Simulation summary

| compound | symmetry | case | theory | calculated band gap [eV] | measured |
|---|---|---|---|---|---|
| h-ScN | - | - | r²SCAN | 0.81 | ScN (Fm-3m): band gap = 0.9 eV |
| AlB5N6 | P-6m2 | - | PBEsol+D3(BJ) | 2.43 | - |
| ZnSe | - | +3% (001) biaxial strain | GGA-PBEsol | 1.00 | unstrained ZnSe (cubic, F-43m): band gap = 2.8 eV |
| ordered Ga₂Se₁.₅Te₁.₅ | P2/m | - | GGA-PBE | 0.00 | - |